Simulation summary

Task: estimate the HSE result for Mg2InO5B (space group Pbam, orthorhombic).
Answer: theoretical band-gap energy 5.17 eV

Task: estimate the RPBE result for the (101) surface of Hf3Si3As2Te (space group Pnma).
Answer: RPBE adsorption energy of H -0.59 eV, ΔE_OH* (RPBE) -1.74 eV and DFT-RPBE adsorption energy of atomic hydrogen minus that of OH 1.15 eV

Q: What does r²SCAN give for ZnB6N6 (space group Pmm2, orthorhombic)?
A: The theoretical band-gap energy is 0.00 eV.

Q: What does r2SCAN+rVV10 give for Sn2Cu4K (space group R-3m, rhombohedral)?
A: The theoretical band-gap energy is 0.00 eV.